DFT results

Crystal, Space group, Theory, Calculated energy band gap [eV]
SrAcAgS3, Cmcm, DFT-HSE06, 2.9
Ca3CrN4, Pbca, DFT-HSE06, 2.6
CuBiSrSe3, P2_1/m, r²SCAN+rVV10, 0.9
AgCaBaF7, P2_1/c, DFT-r2SCAN, 1.2